Computed values

Formula & Space group & System & Functional & Remark & Surface energy σ [J/m^2] & measured \\
\hline
rhombohedral Mg3Y4Bi & #166 & (11-20) face, 10.6 Å thick & PET-MAD-S 1.6 (machine-learned potential) & - & 0.91 & - \\
hexagonal Ta & #194 & (0001) face, 5.0 Å thick & PBEsol & - & 3.62 & Ta (bcc, Im-3m): mean surface energy 2.8 J/m² \\
trigonal Mg2HgZnTe4 & #156 & (11-20) face, 4.5 Å thick & PET-MAD-S 1.6 (machine-learned potential) & - & 0.25 & - \\
SrCuInSe3 & P21/m & (010) surface, 10.1 Å film & r2SCAN+D3(BJ)-ATM & - & 0.63 & - \\
orthorhombic VS & #62 & (110) face, 4.1 Å thick & vdW-DF-cx & doubtful: it includes the strain energy of another functional's geometry & 1.60 & - \\
Zr2NbCN2 & P-3m1 & (11-20) surface, 9.6 Å film & r2SCAN & - & 2.71 & - \\
rhombohedral FeCo2Ni & #160 & (11-20) face, 4.9 Å thick & EAM (force field) & - & 2.09 & - \\
tetragonal GaAl4As3Sb2 & #119 & (100) face, 8.3 Å thick & PET-MAD-S 1.6 (machine-learned potential) & - & 0.69 & - \\
cubic ReSeTe & #216 & (001) face, 10.2 Å thick & MACE-MPA-0 (machine-learned potential) & - & 0.39 & - \\
Ir4Cu & I4/m & (101) surface, 9.6 Å film & vdW-DF-cx & doubtful: it includes the strain energy of another functional's geometry & 3.73 & - \\
cubic TiRuCoGe & #216 & (110) face, 8.4 Å thick & r2SCAN & doubtful: it includes the strain energy of another functional's geometry & 1.96 & - \\
cubic CaMgAgGa & #216 & (110) face, 7.3 Å thick & r2SCAN & - & 0.76 & - \\